First-principles data

At the DFT-HSE06 level, neutral Al on the Zr site ($\mathrm{Al_{Zr}}$) in ZrGaAl [#62] (supercell of 24 atoms) shows a mean density of states in a window of roughly ±0.4 eV centred on E$_F$ of 0.294 states/eV per atom.

According to DFT-PBEsol, VNi$_3$RuSi$_3$ [#24] has a mean density of states in a window of roughly ±0.4 eV centred on E$_F$ of 0.665 states/eV per atom and an alloy formation enthalpy from the P4/mmm parent compounds VRu$_4$Si$_3$ and VNi$_4$Si$_3$ of 27.35 meV/atom.

At the DFT-PBEsol level, a neutral Si-on-Rh antisite (12-fold site) in Ce4Rh12Si [Im-3m] (34-atom cell) shows a mean density of states in a window of roughly ±0.4 eV centred on E$_F$ of 0.859 states/eV per atom.

According to DFT-r2SCAN, Y substituting for Tb in TbAl2 [Fd-3m] (25% Y) (remark: doubtful: the cells may be in different spin or electronic states, so their differences needn't come from the stated change) has a mean density of states in a window of roughly ±0.4 eV centred on E$_F$ of 0.898 states/eV per atom and a spin polarization ratio near the Fermi energy of -55.49 %.